Calculated properties

1. Pd2CuAg3 in P-1, No. 2: DFT-r2SCAN Pd 4d orbital occupancy per atom 9.5, barycentre of the filled part of the Pd 4d band referenced to the Fermi energy -2.28 eV, Cu 3d orbital occupancy per atom 9.8, barycentre of the filled part of the Cu 3d band referenced to the Fermi energy -2.20 eV, Ag 4d orbital occupancy per atom 9.9, barycentre of the filled part of the Ag 4d band referenced to the Fermi energy -4.68 eV
2. Ca3Mg2Al4 in C2/m: DFT-r2SCAN Al 3p orbital occupancy per atom 3.0, barycentre of the filled part of the Al 3p band referenced to the Fermi energy -2.06 eV
3. Cs2LiCmCl6 in Fm-3m, No. 225: r2SCAN+rVV10 Cs 5p orbital occupancy per atom 6.0, VBM-referenced center of mass of the occupied Cs 5p partial DOS -6.23 eV, Cm 6d electron count per atom (filled states) 1.8, Cm 5f electron count per atom (filled states) 7.1, centroid of the occupied Cm 5f PDOS (VBM set to zero) -1.14 eV, Cl 3p orbital occupancy per atom 5.6
4. MgGa2O4 in Cm: DFT-r2SCAN Ga 4s orbital occupancy per atom 0.5, VBM-referenced center of mass of the occupied Ga 4s partial DOS -5.32 eV, Ga 4p orbital occupancy per atom 0.8, VBM-referenced center of mass of the occupied Ga 4p partial DOS -3.22 eV, O 2p orbital occupancy per atom 5.1, VBM-referenced center of mass of the occupied O 2p partial DOS -2.02 eV
5. Nb4Ni2In5 in P2/m, No. 10: DFT-r2SCAN In 5p orbital occupancy per atom 2.2, barycentre of the filled part of the In 5p band referenced to the Fermi energy -3.56 eV
6. BiMo2F11 in Ibam, No. 72: r2SCAN+U Bi 6s orbital occupancy per atom 1.9, VBM-referenced center of mass of the occupied Bi 6s partial DOS -8.05 eV, Bi 6p orbital occupancy per atom 0.8, VBM-referenced center of mass of the occupied Bi 6p partial DOS -5.76 eV, Mo 4d orbital occupancy per atom 3.4, VBM-referenced center of mass of the occupied Mo 4d partial DOS -3.83 eV
7. Ca2Pd5Sn in I4mm, No. 107: DFT-r2SCAN Pd 4d orbital occupancy per atom 9.5, barycentre of the filled part of the Pd 4d band referenced to the Fermi energy -2.76 eV, Sn 5s orbital occupancy per atom 1.4, barycentre of the filled part of the Sn 5s band referenced to the Fermi energy -7.99 eV, Sn 5p orbital occupancy per atom 3.1, barycentre of the filled part of the Sn 5p band referenced to the Fermi energy -3.13 eV
8. Ba2MoN3 in Cmce, No. 64: DFT-r2SCAN Ba 5p orbital occupancy per atom 5.9, barycentre of the filled part of the Ba 5p band referenced to the Fermi energy -14.26 eV, Mo 4d orbital occupancy per atom 4.1, barycentre of the filled part of the Mo 4d band referenced to the Fermi energy -5.19 eV, N 2p orbital occupancy per atom 4.3, barycentre of the filled part of the N 2p band referenced to the Fermi energy -4.22 eV
9. C32H30Cl2N6Pd in C2: r2SCAN+rVV10 C 2p orbital occupancy per atom 2.9, VBM-referenced center of mass of the occupied C 2p partial DOS -4.85 eV, Cl 3p orbital occupancy per atom 5.6, VBM-referenced center of mass of the occupied Cl 3p partial DOS -1.25 eV
10. Cu2MgSbS4 in I-42m, No. 121: DFT-r2SCAN Cu 3d orbital occupancy per atom 9.7, barycentre of the filled part of the Cu 3d band referenced to the Fermi energy -2.24 eV, Sb 5s orbital occupancy per atom 1.8, barycentre of the filled part of the Sb 5s band referenced to the Fermi energy -9.57 eV, Sb 5p orbital occupancy per atom 2.4, S 3p orbital occupancy per atom 4.9
11. In2PaCl6 in P21/c: r2SCAN+rVV10 In 5s orbital occupancy per atom 1.9, VBM-referenced center of mass of the occupied In 5s partial DOS -3.46 eV, In 5p orbital occupancy per atom 0.7, Pa 6d orbital occupancy per atom 2.2, Pa 5f orbital occupancy per atom 1.8, VBM-referenced center of mass of the occupied Pa 5f partial DOS -1.66 eV
12. FeNiGe4 in I4/mcm, No. 140: DFT-r2SCAN Fe 3d orbital occupancy per atom 6.9, barycentre of the filled part of the Fe 3d band referenced to the Fermi energy -2.41 eV, Ni 3d orbital occupancy per atom 8.9, barycentre of the filled part of the Ni 3d band referenced to the Fermi energy -2.41 eV, Ge 4s orbital occupancy per atom 1.5, barycentre of the filled part of the Ge 4s band referenced to the Fermi energy -8.72 eV
13. ThB12H12 in Cc, No. 9: DFT-r2SCAN H 1s orbital occupancy per atom 0.9, VBM-referenced center of mass of the occupied H 1s partial DOS -7.63 eV
14. Mn4Co8Ga3Ge in R-3m, No. 166: DFT-r2SCAN Mn 3d orbital occupancy per atom 5.7, barycentre of the filled part of the Mn 3d band referenced to the Fermi energy -2.20 eV, Co 3d orbital occupancy per atom 8.0, barycentre of the filled part of the Co 3d band referenced to the Fermi energy -1.69 eV, Ga 4s orbital occupancy per atom 1.2, barycentre of the filled part of the Ga 4s band referenced to the Fermi energy -7.52 eV
15. HfZr2Ni4Bi2Sb2 in I-42m, No. 121: DFT-r2SCAN Hf 5d orbital occupancy per atom 3.1, VBM-referenced center of mass of the occupied Hf 5d partial DOS -2.36 eV, Zr 4d orbital occupancy per atom 3.2, VBM-referenced center of mass of the occupied Zr 4d partial DOS -2.42 eV, Ni 3d orbital occupancy per atom 8.9, VBM-referenced center of mass of the occupied Ni 3d partial DOS -2.03 eV
16. Ba2RuPtGa6 in R-3m, No. 166: DFT-r2SCAN Ga 4s orbital occupancy per atom 1.2, barycentre of the filled part of the Ga 4s band referenced to the Fermi energy -6.53 eV, Ga 4p orbital occupancy per atom 2.2, barycentre of the filled part of the Ga 4p band referenced to the Fermi energy -3.19 eV